Calculated properties

Task: estimate the DFT (PBEsol) result for AuNbTiTa [P4mm, tetragonal].
Answer: elastic stiffness coefficient c$_{13}$ 137.2 GPa, elastic stiffness coefficient c$_{33}$ 249.1 GPa, elastic stiffness coefficient c$_{44}$ 68.67 GPa, VRH Poisson's ratio 0.355, aggregate compressional wave velocity V$_{P}$ 4.466 km s⁻¹ and polycrystalline shear wave velocity 2.118 km s⁻¹

Q: What does DFT (PBEsol) give for K$_{2}$TeCl$_{4}$I$_{2}$ [I4/m, tetragonal]?
A: The elastic stiffness coefficient c$_{13}$ is 8.75 GPa, the elastic stiffness coefficient c$_{33}$ is 18.20 GPa, the elastic stiffness coefficient c$_{44}$ is 6.36 GPa, the VRH Poisson's ratio is 0.293, the aggregate compressional wave velocity V$_{P}$ is 2.130 km s⁻¹ and the polycrystalline shear wave velocity is 1.153 km s⁻¹.

Q: What does DFT (r2SCAN) give for AlCdSbSe [R3m, rhombohedral]?
A: The elastic stiffness coefficient c$_{13}$ is 31.93 GPa, the elastic stiffness coefficient c$_{33}$ is 100.9 GPa, the elastic stiffness coefficient c$_{44}$ is 20.28 GPa, the VRH Poisson's ratio is 0.304, the aggregate compressional wave velocity V$_{P}$ is 4.176 km s⁻¹ and the polycrystalline shear wave velocity is 2.215 km s⁻¹.

Q: What does DFT (PBEsol) give for MgGa2SnO6 [R3]?
A: The elastic stiffness coefficient c$_{13}$ is 105.4 GPa, the elastic stiffness coefficient c$_{33}$ is 283.5 GPa, the elastic stiffness coefficient c$_{44}$ is 74.34 GPa, the VRH Poisson's ratio is 0.301, the aggregate compressional wave velocity V$_{P}$ is 6.989 km s⁻¹ and the polycrystalline shear wave velocity is 3.731 km s⁻¹.